Calculated properties

With HSE06 on r²SCAN geometries, we obtain for the recoil ejection of AlF from the surface of fluorinated α-Al2O3(0001), with 15.3 bridging F per nm², then modified (O replaced by 2 F: 0.7 per nm²) (kick along the outward normal to the group AlF as a whole, which has 3 Al-F bonds to the surface and whose Al lies 1.63 Å below the highest atom, 1.37 nm² cell at 0 K) (remark: not checked against measurements) a single-point removal energy of neutral AlF with no geometry optimization of 13.59 eV. With B2GP-PLYP-D3(BJ)//ωB97X-D3(BJ), we obtain for gaseous NbCl5(PMe3) (name: pentachloro(trimethylphosphine)niobium) (remark: not checked against measurements) an ionisation energy (vertical) of 9.45 eV, an adiabatic ionization energy of 8.75 eV, a vertical electron affinity (VEA) of 2.28 eV, an adiabatic electron affinity of 2.66 eV and an E(neutral) − E(anion) at the anion's equilibrium geometry of 2.88 eV. Calculations on the gas-phase dissociative electron attachment e⁻ + NbF4(NCO) → NbF4⁻ + NCO with CCSD(T)//ωB97X-D3(BJ) (remark: not checked against measurements) yield a 0 K thermochemical threshold energy of 2.15 eV. Calculations on the gas-phase oxidative addition Rh(EtCp)(CO) + HF → RhH(EtCp)F(CO) with PW6B95-D3(BJ)//ωB97X-D3(BJ) (remark: the same calculation in ωB97M-V missed its lab check on activation energies) yield a 298 K activation enthalpy for the singlet channel measured from the separated-reactant asymptote of 13.2 kJ/mol. With PBEsol ΔSCF on r²SCAN+rVV10 geometries, we obtain for a W atom (in C4O4W; bonded to 4 C, and to 4 Cu of the surface) of the adsorbed product of the step W(CO)5* → W(CO)4* + CO* (earlier: W(CO)6 dissociates at its bond to CO) on pristine Cu(111) (coverage 1.14 per nm²) (remark: its lab check passed, but had no case like this; its calibration, in a metal, may not carry over; the product may have lower forms; less sure for a transition metal in a compound) a W 4f7/2 core-level binding energy relative to EF (calibrated against one experimental peak) of 30.76 eV. Calculations on the gas-phase ligand exchange SiH2I2 + Al(N(CH3)2)3 → SiH2IN(CH3)2 + Al(N(CH3)2)2I with ωB97X-D3(BJ) yield a ΔSr(T = 298 K, P = 1 bar) of 18.2 J/(mol K) and a ΔZPE_rxn of 3.2 kJ/mol. Calculations on carbon substituting for oxygen near the interface of amorphous HfO2 on amorphous InGa3Zn2O8 (1.9 Å into the amorphous InGa3Zn2O8 from interface 1) with DFT (r2SCAN) (remark: one site in one model; one charge is only metastable; includes a wider rearrangement of the stack; the same calculation in HSE06 missed its lab check) yield a defect level (+4/+3) above EV of a-InGa3Zn2O8 of 3.08 eV, a defect level (+2/+1) above EV of a-InGa3Zn2O8 of 3.84 eV and a defect level (0/-1) above EV of a-InGa3Zn2O8 of 3.29 eV. Calculations on Ag incorporated on the Si sublattice in 4H-SiC [P6_3mc] (4H polytype, charge +1, spin 1, on the hexagonal site of Si, about C1 symmetry, nucleus: Ag with 4 C at 2.12 to 2.15 Å, part of the defect, 2.14 Å from the atom with the most spin) with r²SCAN on HSE06 geometries yield an atomic spin population (Voronoi partitioning) of 0.292 electrons. With HSE06 + transition-state theory with r²SCAN prefactors, we obtain for an O vacancy in amorphous In-Ga-Zn oxide (In:Ga:Zn = 2:1:1) (171-atom sample no. 4) (remark: a learned potential made the glass; not checked against measurements; corrected for the glass's own relaxation) a lg(D / cm² s⁻¹) at 100 °C, Fermi level at EC, with trapping at charge 0 of -16.3, a lg(D / cm² s⁻¹) at 200 °C, Fermi level at EC, with trapping at charge 0 of -13.3, a lg(D / cm² s⁻¹) at 300 °C, Fermi level at EC, with trapping at charge 0 of -11.3 and a lg(D / cm² s⁻¹) at 400 °C, Fermi level at EC, with trapping at charge 0 of -9.9. Calculations on an O atom (bonded to 1 In and 2 Zn; 3.85 Å from the defect) at an O vacancy with one H 3.6 Å away (charge -1; as H on metal; the missing O was bonded to 1 In and 3 Zn; the metals nearest to the vacant site are In at 2.0 Å, Zn at 2.1 Å, In at 2.4 Å, In at 2.6 Å and Zn at 3.1 Å) in a-In-Zn-O (cation ratio In:Zn = 1:1) with HSE06 on r²SCAN geometries (remark: such values missed their lab check; a learned potential made the glass; it may ionize in a larger cell; metals trap two of the electrons, and in HSE06 such forms are almost never as stable as charge +1) yield a ¹⁷O NMR quadrupolar coupling parameter C_Q of 2.29 MHz. Calculations on P on N's site in beta-Si3N4 [P63/m] (6h N site, charge -2, P relaxed off the site, no free-carrier scattering, 1e20 defects/cm³, averaged over directions) with PBEsol (partly with r²SCAN force constants) + T-matrix and Boltzmann transport (remark: the same calculation in r2SCAN missed its lab check on dopants that give free carriers; this method makes the pure crystal's conductivity far too high) yield a κL (300 K, defect mass perturbation only) of 135 W/m-K. With hybrid DFT (HSE06), we obtain for a defect pair of Au on a lattice site and the Cr interstitial in diamond cubic Si (charge 0, spin 3/2, about C3v symmetry, nucleus: Si with 4 Si at 2.32 to 2.35 Å, 4.83 Å from the atom with the most spin, mean of 3 alike) (remark: may be spin-contaminated; sensitive to the k-mesh) an atomic spin population (Voronoi partitioning) of 0.000 electrons, a net s-electron spin within the atom's projector augmented-wave sphere of 0.002 electrons, a p-orbital spin population in the atom's PAW sphere of -0.005 electrons and a d-orbital spin population in the atom's PAW sphere of 0.001 electrons. With DFT (r2SCAN), we obtain for Rh [Fm-3m] (in tension along [221], other stresses relaxed) (remark: not checked against measurements; in r2SCAN an instability sets in before the peak) an engineering strain corresponding to the ideal tensile strength of 10 %. Calculations on a shorted capacitor of polar (Pca21) ZrO2 (111) between Ru(0001) electrodes (6 cation planes thick, hcp Ru strained to fit the film, abrupt single-domain model, polarization counted from cubic fluorite, with 1/2 O added for each outermost cation at its top interface, at the bottom electrode) with PBEsol on r²SCAN+rVV10 geometries (remark: the same calculation in r2SCAN+rVV10 missed its lab check; includes any change in the interface's bonding) yield an n-type SBH difference between polarization states (away from minus toward the electrode) of -0.19 eV. Calculations on the Au interstitial in YAG (Y3Al5O12) [Ia-3d] with DD-RSH-CAM (remark: a lower state may be missing; the carriers may be the host's own; a charge may not be stable; a further charge may be stable; this method missed its lab check) yield a q_max (stable charge states) of 5 e. Calculations on an O atom (bonded to 1 Ga and 2 Zn; 2.87 Å from the defect) at an O vacancy holding one H (charge -1; as H on metal; the missing O was bonded to 1 Ga and 2 Zn; nearest metals Zn at 1.6 Å, Ga at 1.7 Å, Zn at 2.1 Å, Zn at 3.2 Å and Ga at 3.3 Å) in a-In–Ga–Zn–O with cation ratio In:Ga:Zn = 1:1:2 with DFT (r2SCAN) (remark: such values missed their lab check; a learned potential made the glass; it may ionize in a larger cell; metals trap two of the electrons, and in HSE06 such forms are almost never as stable as charge +1) yield a ¹⁷O NMR quadrupolar coupling parameter C_Q of 3.89 MHz and an EFG asymmetry parameter η of 0.51. Calculations on a defect pair of N incorporated on the O sublattice and a missing O atom in cubic Y2O3 [Ia-3] (charge 0, C1 symmetry, local vibrational mode: the only one, mainly a stretch of Y-N) with PBEsol at r²SCAN's lattice (remark: its lab check passed, but had no case like this; may lie within the host's longitudinal optical band) yield an ω_harm of 622 1/cm. Calculations on an O atom (in C2H7O3Si; bonded to H and O; accepting an H bond from O, donating an H bond to O) of the adsorbed product of the step O-SiHMe2* + O3 → O-SiMe2(OOOH)* (earlier: SiH2Me2 binds at O-H and loses H as H2) on SiO2(101) (α-cristobalite, single SiOH: 4.9 nm⁻²) (coverage 0.61 per nm²) with PBEsol ΔSCF on r²SCAN+rVV10 geometries (remark: its lab check passed, but had no case like this; the product may have lower forms; less sure, as electrons probably drifted into a level that the hole pulls down) yield a binding energy Eb of the oxygen 1s level with respect to the vacuum level of the surface without adsorbates (calibrated to one measured line) of 539.30 eV and an oxygen 1s core-electron binding energy shift (ΔCEBE) from the same level in the substrate of 1.36 eV. With PBEsol on HSE06 geometries, we obtain for Mn incorporated on the Ga sublattice in ZB GaAs (charge -1, spin 5/2, about Td symmetry, nucleus: Ga with 4 As at 2.45 to 2.46 Å, 6.93 Å from the atom with the most spin, mean of 12 alike) an atomic spin population (Voronoi partitioning) of 0.000 electrons. Calculations on an O vacancy in the near-interface region of amorphous Al2O3 on a single WSe2 layer (1.7 Å into the amorphous Al2O3 from interface 1) with TASK (remark: one site in one model; shallow levels aren't counted; a lower structure may be missing) yield a q_stable at EF = EV(monolayer WSe2) of 2 e and a net charge of the most stable defect state when the Fermi level is aligned with the CBM of the WSe2 monolayer of 0.00 e. With rev-vdW-DF2, we obtain for the band of the symmetric Mo-O stretch of O bonded to three Mo (one mode per cell) at the reacting site after the step OMe* → O* + CH3* (earlier: OMe is adsorbed alone) on bare Mo(110) surface (1.1 nm² cell) (remark: the product may have lower forms) a mean internuclear distance r of the bonds taking part in the stretch of 2.060 angstrom. Calculations on inward diffusion of H at the Si/Ti-terminated Ti5Si3(0001) surface (2.1 H atoms/nm², from its most stable site up to 2.15 Å deep to that 2.15 to 4.3 Å deep) with r²SCAN+rVV10 on rescaled rev-vdW-DF2 geometries (remark: not checked against measurements; the slab may have a lower magnetic state) yield an overall activation barrier Ea (not ZPE-corrected) of 0.41 eV. Calculations on an In atom (bonded to 5 O; to 6 O without the defect; 3.20 Å from the defect) at interstitial H (charge -1; as a hydroxyl; nearest metals Zn at 2.4 Å, In at 2.6 Å, In at 2.9 Å, In at 3.0 Å and In at 3.0 Å) in amorphous In-Zn oxide (In:Zn = 5:1) with DFT (r2SCAN) (remark: such values missed their lab check, which had only other elements; a learned potential made the glass; the structure isn't a minimum in HSE06; it may ionize in a larger cell; metals trap two of the electrons, and in HSE06 such forms are almost never as stable as charge +1; includes a lasting rearrangement of the glass) yield a ¹¹⁵In NQCC (C_Q) of 196 MHz and an EFG asymmetry parameter η of 0.36. Calculations on the reaction Ru(C6H6)(tmm)* → Ru(tmm)* + C6H6* on Ru(0001) precovered with 3.1 tmm per nm² (1.59 nm² cell, tmm: trimethylenemethane) with harmonic transition-state theory on r²SCAN+rVV10//rev-vdW-DF2 (remark: the same calculation in rev-vdW-DF2 missed its lab check on clean surfaces' barriers; no saddle, and the path may rise further; may be too fast, as any rise to the separated fragments isn't counted) yield a log10(kf/s⁻¹) at 200 °C of -36.0, a log10(kf/s⁻¹) at 300 °C of -27.7, a log10(kf/s⁻¹) at 400 °C of -22.0 and a common logarithm of the reaction probability per surface collision from the gas phase at 300 °C, layer blocking not included of -39.5. With DFT (PBEsol), we obtain for titanium atoms randomly occupying aluminum lattice sites in Al3Ti [I4/mmm] (D022 structure, 3.1 per 100 lattice sites, or 4% of the Al sites, begun with parallel moments) (remark: relaxed without spin) a typical nearest-neighbor distance d(Ti–Ti) of 3.32 angstrom, a typical nearest-neighbor distance from Ti to Al of 2.70 angstrom and a typical nearest-neighbor distance d(Al–Al) of 2.70 angstrom. With r²SCAN+rVV10 on rev-vdW-DF2 geometries, we obtain for an ordered monolayer of the alkyne C6H10 (R-C≡CH → RCC* + ½ H2, R = butyl) on pristine Ag(111) (remark: this kind of calculation missed its lab check) an optimal packing density among 3.97, 4.63 and 5.56 (lowest energy per molecule) of 3.97 molecules/nm². With rev-vdW-DF2, we obtain for the band of the rock of NH2 bonded to Al (mixed with the wag of NH2 bonded to Al; the higher in wavenumber of 2 such; one mode per cell) at the reacting site after the step N-H* + HfCl4 → N-HfCl3* + HCl on (10-10) face of AlN whose topmost Al atoms each carry one NH2 and whose topmost N atoms each carry one H (0.9 nm² cell) (remark: not checked against measurements; the product may have lower forms) an IIR per cell (E ⊥ surface) of 0.7 km/mol. With LAK on r²SCAN geometries, we obtain for hexagonal AlN (P63mc) with O substituting for 2.78% of the N atoms (1.3×10²¹ cm⁻³) (periodic array of neutral dopants, at the undoped r2SCAN lattice, no spin-orbit coupling) (remark: not checked against measurements) a doping-induced valence band edge shift (aligned at the host cores) of -0.056 eV, a VBM spectral weight of 97 %, an O-projected weight of the valence-band edge of 0.4 %, a host-core-aligned shift of the conduction band minimum (CBM) with doping of -0.320 eV, an unfolded spectral weight of the conduction band minimum of 88 % and a projection of the CBM state onto O of 5.6 %. Calculations on an O atom (bonded to 2 In and 1 Ga; 3.26 Å from the defect) at an O vacancy (charge +2; the missing O was bonded to 2 In and 1 Ga; nearest metals Ga at 2.0 Å, In at 2.5 Å, In at 3.0 Å, In at 3.2 Å and Ga at 3.4 Å) in a-In-Ga-O (cation ratio In:Ga = 3:1) with LAK on r²SCAN geometries (remark: such values missed their lab check; a learned potential made the glass; includes a lasting rearrangement of the glass) yield a ¹⁷O NMR quadrupolar coupling parameter C_Q of 4.93 MHz. Calculations on W incorporated on the Zr sublattice in monoclinic ZrO2 [P2_1/c] (charge +1, spin 1/2, about C1 symmetry, nucleus: Zr with 7 O at 2.04 to 2.27 Å, 3.33 Å from the atom with the most spin) with hybrid DFT (HSE06) (remark: not checked against measurements) yield a quadrupolar coupling constant of ⁹¹Zr of -25.0 MHz and an EFG asymmetry parameter η of 0.42. Calculations on the etch step *Hf + *OH + HF(g) + NH3(g) → *Hf-F + H2O(g) + NH3(g) (HF turning OH into H2O, with NH3 as the proton's relay) on amorphous HfO2 with 6.7 OH per nm² (1.19 nm² cell) with RPBE//r²SCAN+rVV10 (remark: not checked against measurements; a better way to the gas may need less; one patch of a glass that a learned potential made; the product is barely a minimum) yield a ΔE_des for both gaseous products of 0.93 eV. Calculations on a Zn atom (bonded to 3 O; to 4 O without the defect; 1.85 Å from the defect) at an O vacancy (charge 0; the missing O was bonded to 1 In and 3 Zn; nearest metals In at 1.7 Å, Zn at 1.8 Å, Zn at 2.1 Å, Zn at 2.5 Å and In at 3.3 Å) in a-In-Zn-O (cation ratio In:Zn = 1:3) with DFT (r2SCAN) (remark: such values missed their lab check; a learned potential made the glass; it may ionize in a larger cell) yield a QCC C_Q for Zn-67 of 17.5 MHz and an EFG asymmetry parameter η of 0.74.